Computed values

1. gaseous Cr(CO)3(NCMe), name: (acetonitrile)tricarbonylchromium: ωB97M-V//ωB97X-D3(BJ) (remark: not checked against measurements) adiabatic electron affinity EA_ad 1.48 eV
2. β-Si3N4, substitutional Hg impurity at the Si site (Hg_Si), -3 charge state, S = 1/2, symmetry close to Cs: r2SCAN on HSE06 geometries (remark: this charge is never the stable one) total net spin on mercury atoms 0.45 electrons, total net spin on nitrogen atoms 0.52 electrons, total net spin on silicon atoms 0.04 electrons